Computed values

Compound; Symmetry; System; Theory; Remark; Result
BaAuO2; P63/mmc, #194; +2.25% shear strain between [0001] and [11-20]; DFT-PBEsol; -; lowest q = 0 optical phonon frequency ν_opt (minus sign if imaginary) 27.24 cm-1
Hf2Ge; I4/mcm, #140; -0.5% uniaxial strain along [110]; r2SCAN+SOC; -; "density of electronic states g(E) within roughly 0.2 eV on either side of the Fermi level 0.331 states/eV per atom; E(ε) − E(0) 0.336 meV atom⁻¹; uniaxial stress (tension positive) -1.139 GPa"
Mn3ReGa4Si4; I4mm; -; SOGGA11; doubtful: the gap is so narrow that the bands may be inverted; m_e* 1.04 mₑ
CsRbLi4I6; C2/m, #12; -; PBEsol+D3(BJ); doubtful: it includes the strain energy of another functional's geometry; E_form -1.61 eV per atom